- orthorhombic Mg2OS in Pmmn, No. 59, point defect Po_S, 1-in-8 replacement: DFT-PBEsol ΔE_sub 2.88 eV
- orthorhombic Rb2Pd3S4 in Fddd, No. 70: HSE03 calculated bandgap 2.08 eV
- tetragonal Sc2CoGa in P4/mmm, No. 123: DFT-r2SCAN D(E) averaged from about 0.4 eV below to about 0.4 eV above EF 0.442 states/eV per atom, spin polarization near the Fermi level 20.84 %, maximum local spin moment 1.471 Bohr magnetons
- monoclinic Mg2Cd5S5Se2 in Cm, No. 8, point defect Cl_S (site 5 of 5), 20% Cl doping: PBEsol+D3(BJ) calculated largest gap near EF 0.703 eV, calculated energy separation between the highest filled and lowest empty states 0.000 eV
- orthorhombic Fe3CoB2 in Fmm2, No. 42: DFT-PBEsol calculated bandgap 0.00 eV
- trigonal ordered InTe0.5Se0.5 in P-3m1, No. 164, nanosheet, layer count 2: TASK IP 5.80 eV
- Ta3Nb5N6 in Amm2: HSEsol calculated bandgap 0.00 eV
- monoclinic MoGe2O6 in C2/c, No. 15: HSEsol calculated bandgap 1.63 eV